Calculated properties

Task: estimate the r²SCAN on HSE06 geometries result for Si on C's site next to vanadium (V, which isn't a vacancy) on Si's site in 4H-SiC (P63mc) (4H polytype, charge +2, spin 1/2, on the hexagonal site of C and the hexagonal site of Si, about Cs symmetry, nucleus: C with 4 Si at 1.89 to 1.95 Å and 1 V at 2.14 Å, 2.14 Å from the atom with the most spin, mean of 2 alike) (remark: in a test radical the isotropic part was over 25% off the all-electron value).
Answer: isotropic HFCC for ¹³C -1.31 MHz and dipolar ¹³C hyperfine coupling constant T (A∥ = a_iso + 2T) 3.13 MHz

Q: What does PBEsol on HSE06 geometries give for the Ge–C complex (Ge_C–Cᵢ) in diamond (C) (charge +1, spin 1/2, about C1 symmetry, nucleus: C with 3 C at 1.30 to 1.39 Å, part of the defect, 1.3 Å from the atom with the most spin)?
A: The isotropic HFCC for ¹³C is 10.3 MHz, the dipolar ¹³C hyperfine coupling constant T (A∥ = a_iso + 2T) is 30.1 MHz and the spin-up minus spin-down electron count in the atom's Voronoi cell is 0.250 electrons.